DFT results

Compound  Symmetry  System  Theory  Remark  Energy of substitution [eV]
monoclinic ZnCu2SiSe2Te2  C2, #5  Ge_Si, site fraction 1/4  MS-B86bl  doubtful: it includes the strain energy of another functional's geometry  0.09